| Compound | Case | Method | Remark | Result |
|---|---|---|---|---|
| wet chemical oxidation of the Ge-Si bond in SiGe (cluster model GeH(SiH₃)F-SiH₃) by HO₂⁻ in water | microsolvated by 3 additional H2O, c(etchant) = 1 mol/L, oxidation in multiple steps | LC-ωPBE-D3(BJ)/SMD//B3LYP-D4 | this method missed its lab check; no saddle was found, so a constrained structure stands in for it | free energy of the Ge–O bond-forming transition state TS1 relative to the isolated reactants at 25 °C 25.5 kJ/mol |
| MnP-type NiSi(010) / 7 atomic planes of N-terminated rock-salt TiN(111) / bcc Mo(110) junction | stack given from the bottom up, 5/19/20 in-plane cell matching, maximum strain 3%, parallel close-packed rows | RPBE | the same calculation in r2SCAN missed its lab check; an idealized interface; a lower structure may exist | work of adhesion (between the lower NiSi and the TiN) 1.79 J/m²; interfacial adhesion energy of the top Mo on TiN 3.97 J/m2 |